With DFT (LDA), we obtain for Cr12Ga2Sn in I4/m, #87 (remark: doubtful: it includes the strain energy of another functional's geometry) an energy of mixing from Cr4Sn and Cr4Ga in the I4/m structure of -1.624 meV/atom.